Calculated properties

Ti3NP (No. 140)
functional: HSE06 hybrid DFT
density of states within about 0.2 eV of the Fermi level: 0.230 states/eV per atom

ZnHgCd2Se4 (No. 44)
functional: Stillinger-Weber (force field)
transverse speed of sound in a polycrystal: 2.102 km/s
elastic Debye temperature: 234.1 K

Zn4SrBaO6 (No. 12)
functional: GW (G0W0@HSE06)
computed smallest direct gap: 3.397 eV

WCo3 (P4/mmm)
functional: DFT-LDA
net moment: 0.8 μB per atom

C24Cl16N2 (No. 14)
functional: r²SCAN+D3(BJ)
energy of formation: 0.0 eV per atom

YBaSe2Cl (No. 123)
functional: HSE06 hybrid DFT
computed smallest direct gap: 2.695 eV
shear modulus (Hill average): 24.49 GPa
Young's modulus (Hill average): 62.83 GPa
elastic constant C11: 104.4 GPa
elastic constant C12: 26.00 GPa
elastic constant C13: 14.23 GPa

AuAgCo6In4 (P3m1)
functional: DFT (PBEsol)
energy of formation: 0.2 eV per atom

Ni5Cu3Ru (No. 119)
functional: DFT (PBEsol)
volume: 13 Å³ per atom

GaFe5 (No. 123)
functional: optPBE-vdW
density of states within about 0.2 eV of the Fermi level: 0.882 states/eV per atom
spin polarisation near the Fermi level: -33.10 %
largest spin moment on one atom: 2.475 μB

Cr2IrSbO8 (No. 65)
functional: r2SCAN meta-GGA
remark: doubtful
density of states within about 0.4 eV of the Fermi level: 0.208 states/eV per atom
spin polarisation near the Fermi level: 84.78 %
largest spin moment on one atom: 2.648 μB

C2I4O2Pt2 (No. 15), at 2 GPa
functional: HSE06+D3(BJ)
remark: doubtful
mean electron mass: 1.08 electron masses

NiPt (No. 59), +2% uniaxial strain parallel to [001]
functional: DFT (PBEsol)
net moment: 0.5 μB per atom
lab value: unstrained NiPt (disordered, Fm-3m): saturation moment per atom = 0.25 μB (disordered, vibrating sample magnetometer)

IFCl2 (No. 2)
functional: vdW-DF-C09
bulk modulus: 18 GPa

Pt7Fe2 (No. 189)
functional: r2SCAN meta-GGA
energy of formation: -0.2 eV per atom

NiFe3O6 (Cmmm)
functional: r2SCAN meta-GGA
net moment: 0.5 μB per atom

Cu5RhPt4 (No. 12)
functional: r2SCAN meta-GGA
mean distance from the Rh site to its 12 nearest neighbours: 2.676 Å